PBEsol run on Al2GaN4Sc (Pm, monoclinic), +1.5% isotropic strain within the (010) plane finished: longest center-to-vertex distance in the Al coordination polyhedron = 1.963 Å, strain along the (010) plane normal = -1.032 %
r2SCAN run on Ga4AlAs5 (Imm2), +0.75% uniaxial strain along [010] finished: longest center-to-vertex distance in the Al coordination polyhedron = 2.461 Å
PBEsol run on Y3In2Al2GaN8 (Cm), -2.4% uniaxial strain along [100] finished: longest center-to-vertex distance in the Al coordination polyhedron = 2.198 Å, average transverse strain = 0.419 %
r2SCAN run on Al2As2GaInSb2 (Pm, monoclinic), +2.4% isotropic strain within the (001) plane finished: longest center-to-vertex distance in the Al coordination polyhedron = 2.663 Å, strain along the (001) plane normal = -1.198 %
PBE run on InGa2AlO6 (Cm), -1% biaxial strain in the (010) plane finished: longest center-to-vertex distance in the Al coordination polyhedron = 1.823 Å, strain along the (010) plane normal = 0.613 %
PBE run on AlInO3 (C2/m, monoclinic), at 4 gigapascals finished: longest center-to-vertex distance in the Al coordination polyhedron = 1.805 Å, dilatation ΔV/V = -2.676 %
PBE+D3(BJ) run on AlVAs2I2 (Amm2), +1.5% uniaxial strain along [100] finished: longest center-to-vertex distance in the Al coordination polyhedron = 2.550 Å, average transverse strain = -0.012 %
r2SCAN run on WAl4 (Cm), +1% uniaxial strain along [001] finished: longest center-to-vertex distance in the Al coordination polyhedron = 3.343 Å